According to r2SCAN ΔSCF on r2SCAN+rVV10 geometries, an O atom (bonded to C, and to Hf of the surface; O-C 1.29 Å, O-surface Hf 2.13 Å) of intact adsorbed CoCp(CO)2 on clean m-HfO₂(-111) (at a coverage of 0.76/nm²) (remark: its lab check passed, but had no case like this) has an O 1s core ionization energy (relative to the vacuum level of the surface with no adsorbate, calibrated using one experimental peak) of 536.25 eV, an oxygen 1s core-electron binding energy shift (ΔCEBE) from the same level in the substrate of 0.76 eV, an initial-state O 1s chemical shift referenced to the substrate signal of 0.23 eV and a core-hole screening contribution to the O 1s BE shift relative to the substrate signal of 0.53 eV.
At the PBEsol ΔSCF on r2SCAN+rVV10 geometries level, a surface O atom (bonded to Si, and to Ru of the adsorbate; 0.4 Å below the adsorbate-free surface's top heavy atom) beside the adsorbed product of the step O-Ru(EtCp)* + H2O + H2O → O-Ru(OH)* + EtCpH + H2O (earlier: Ru(EtCp)(dmpd) binds at O-H and loses dmpd as Hdmpd; dmpd = 2,4-dimethylpentadienyl) on hydroxylated α-cristobalite SiO₂(101) (single silanols, 4.9 OH/nm²) (at a coverage of 0.61/nm²) (remark: its lab check passed, but had no case like this; the product may have lower forms) shows an O 1s core ionization energy (relative to the vacuum level of the surface with no adsorbate, calibrated using one experimental peak) of 537.07 eV and an oxygen 1s core-electron binding energy shift (ΔCEBE) from the same level in the substrate of -0.87 eV.